First-principles data

r2SCAN+U run on hexagonal RbV3F9 (P6/mmm, #191) finished: electrons per atom (filled shells, Rb 4p) = 6.0, band centre from the Fermi level (filled shells, Rb 4p) = -11.91 eV, electrons per atom (filled shells, V 3d) = 3.1, band centre from the Fermi level (filled shells, V 3d) = -2.74 eV, electrons per atom (filled shells, F 2p) = 5.7, band centre from the Fermi level (filled shells, F 2p) = -6.37 eV
r2SCAN+U run on orthorhombic LiSrLa3MnO8 (Amm2, #38) finished: electrons per atom (filled shells, O 2p) = 4.9, band centre from the valence band top (filled shells, O 2p) = -1.91 eV
r2SCAN run on tetragonal Pd4Te (P-421c, #114) finished: electrons per atom (filled shells, Pd 4d) = 9.4, band centre from the Fermi level (filled shells, Pd 4d) = -2.59 eV, electrons per atom (filled shells, Te 5s) = 1.6, band centre from the Fermi level (filled shells, Te 5s) = -13.10 eV, electrons per atom (filled shells, Te 5p) = 3.8, band centre from the Fermi level (filled shells, Te 5p) = -5.44 eV
r2SCAN run on K2CdCr2O8·2H2O (P-1) finished: electrons per atom (filled shells, O 2p) = 4.8, band centre from the valence band top (filled shells, O 2p) = -2.18 eV, electrons per atom (filled shells, H 1s) = 0.3, band centre from the valence band top (filled shells, H 1s) = -7.01 eV
r2SCAN+rVV10 run on orthorhombic Sr2Bi3 (Pnna, #52) finished: electrons per atom (filled shells, Bi 6s) = 1.9, band centre from the Fermi level (filled shells, Bi 6s) = -10.60 eV, electrons per atom (filled shells, Bi 6p) = 3.9, band centre from the Fermi level (filled shells, Bi 6p) = -2.09 eV
r2SCAN run on tetragonal W5Sb4 (I4/m, #87) finished: electrons per atom (filled shells, W 5d) = 5.2, band centre from the Fermi level (filled shells, W 5d) = -3.05 eV, electrons per atom (filled shells, Sb 5s) = 1.6, band centre from the Fermi level (filled shells, Sb 5s) = -10.51 eV, electrons per atom (filled shells, Sb 5p) = 3.3, band centre from the Fermi level (filled shells, Sb 5p) = -4.41 eV
r2SCAN run on Sr3CaSb2O9 (P21/c) finished: electrons per atom (filled shells, Sb 5s) = 0.7, band centre from the valence band top (filled shells, Sb 5s) = -7.51 eV, electrons per atom (filled shells, Sb 5p) = 1.1, band centre from the valence band top (filled shells, Sb 5p) = -4.03 eV, electrons per atom (filled shells, O 2p) = 5.2, band centre from the valence band top (filled shells, O 2p) = -1.64 eV
r2SCAN run on monoclinic Li6Nd(BO3)3 (P21/c, #14) finished: electrons per atom (filled shells, Nd 5d) = 1.2, band centre from the valence band top (filled shells, Nd 5d) = -3.01 eV, electrons per atom (filled shells, B 2p) = 1.1, band centre from the valence band top (filled shells, B 2p) = -4.16 eV, electrons per atom (filled shells, O 2p) = 5.1, band centre from the valence band top (filled shells, O 2p) = -2.48 eV
r2SCAN run on Sc3Pt2AuIn3 (P-62m) finished: electrons per atom (filled shells, In 5s) = 1.2, band centre from the Fermi level (filled shells, In 5s) = -6.12 eV, electrons per atom (filled shells, In 5p) = 2.5, band centre from the Fermi level (filled shells, In 5p) = -2.94 eV
r2SCAN run on monoclinic AgAs2O6 (C2/c, #15) finished: electrons per atom (filled shells, O 2p) = 4.9, band centre from the valence band top (filled shells, O 2p) = -3.42 eV
r2SCAN run on orthorhombic LaIr2Si4 (Pnma, #62) finished: electrons per atom (filled shells, La 5d) = 2.6, band centre from the Fermi level (filled shells, La 5d) = -3.71 eV, electrons per atom (filled shells, La 4f) = 0.3, band centre from the Fermi level (filled shells, La 4f) = -2.32 eV, electrons per atom (filled shells, Ir 5d) = 8.0, band centre from the Fermi level (filled shells, Ir 5d) = -3.65 eV
r2SCAN+rVV10 run on tetragonal La2SnSb4 (P-4m2, #115) finished: electrons per atom (filled shells, La 5d) = 2.2, band centre from the Fermi level (filled shells, La 5d) = -2.73 eV, electrons per atom (filled shells, La 4f) = 0.2, band centre from the Fermi level (filled shells, La 4f) = -1.79 eV, electrons per atom (filled shells, Sn 5s) = 1.7, band centre from the Fermi level (filled shells, Sn 5s) = -7.13 eV
r2SCAN run on tetragonal FeGa4Al (I4/mcm, #140) finished: electrons per atom (filled shells, Al 3p) = 2.0, band centre from the Fermi level (filled shells, Al 3p) = -4.43 eV
r2SCAN run on triclinic Ti2ON2 (P1, #1) finished: electrons per atom (filled shells, Ti 3d) = 2.1, band centre from the valence band top (filled shells, Ti 3d) = -3.27 eV, electrons per atom (filled shells, O 2p) = 4.9, band centre from the valence band top (filled shells, O 2p) = -4.01 eV, electrons per atom (filled shells, N 2p) = 4.1, band centre from the valence band top (filled shells, N 2p) = -2.53 eV
r2SCAN+U+rVV10 run on rhombohedral Ni2Ge(BO3)2 (R-3, #148) finished: electrons per atom (filled shells, B 2p) = 1.0, band centre from the valence band top (filled shells, B 2p) = -5.99 eV, electrons per atom (filled shells, O 2p) = 5.0, band centre from the valence band top (filled shells, O 2p) = -4.42 eV
r2SCAN+rVV10 run on triclinic Tm2Te5O13 (P-1, #2) finished: electrons per atom (filled shells, Tm 5d) = 1.2, band centre from the valence band top (filled shells, Tm 5d) = -3.43 eV, electrons per atom (filled shells, Te 5s) = 1.4, band centre from the valence band top (filled shells, Te 5s) = -8.06 eV, electrons per atom (filled shells, Te 5p) = 1.9, band centre from the valence band top (filled shells, Te 5p) = -4.31 eV